{"formula": "ScMgIr", "sg": "I4mm", "xc": "r2SCAN", "mean net atomic charge of Sc from Bader analysis [e]": 1.45, "mean net atomic charge of Mg from Bader analysis [e]": 1.34, "mean net atomic charge of Ir from Bader analysis [e]": -2.79}
{"formula": "rhombohedral KSc3Cr2O8(OH)6", "sg": "No. 166", "xc": "r2SCAN", "mean net atomic charge of K from Bader analysis [e]": 0.89, "mean net atomic charge of Sc from Bader analysis [e]": 2.18, "mean net atomic charge of Cr from Bader analysis [e]": 2.21, "mean net atomic charge of O from Bader analysis [e]": -1.11, "mean net atomic charge of H from Bader analysis [e]": 0.61}
{"formula": "rhombohedral Sc4Ir2PtZn", "sg": "No. 166", "xc": "r2SCAN", "mean net atomic charge of Sc from Bader analysis [e]": 1.62, "mean net atomic charge of Ir from Bader analysis [e]": -2.08, "mean net atomic charge of Pt from Bader analysis [e]": -1.72, "mean net atomic charge of Zn from Bader analysis [e]": -0.58}
{"formula": "MgRhPt", "sg": "Imma", "xc": "r2SCAN", "mean net atomic charge of Mg from Bader analysis [e]": 1.65, "mean net atomic charge of Rh from Bader analysis [e]": -0.64, "mean net atomic charge of Pt from Bader analysis [e]": -1.02}
{"formula": "Mo6AlSn", "sg": "Pm-3", "xc": "r2SCAN", "mean net atomic charge of Mo from Bader analysis [e]": -0.13, "mean net atomic charge of Al from Bader analysis [e]": 1.11, "mean net atomic charge of Sn from Bader analysis [e]": -0.36}
{"formula": "Ti2SnN", "sg": "R3m", "xc": "r2SCAN", "mean net atomic charge of Ti from Bader analysis [e]": 1.39, "mean net atomic charge of Sn from Bader analysis [e]": -0.87, "mean net atomic charge of N from Bader analysis [e]": -1.92}
{"formula": "trigonal SrCaZn2Ga2", "sg": "No. 164", "xc": "r2SCAN", "mean net atomic charge of Sr from Bader analysis [e]": 1.37, "mean net atomic charge of Ca from Bader analysis [e]": 1.32, "mean net atomic charge of Zn from Bader analysis [e]": -0.52, "mean net atomic charge of Ga from Bader analysis [e]": -0.82}
{"formula": "YAsOSe2", "sg": "P4/nmm", "xc": "r2SCAN+rVV10", "mean net atomic charge of Y from Bader analysis [e]": 2.15, "mean net atomic charge of As from Bader analysis [e]": 0.61, "mean net atomic charge of O from Bader analysis [e]": -1.40, "mean net atomic charge of Se from Bader analysis [e]": -0.67}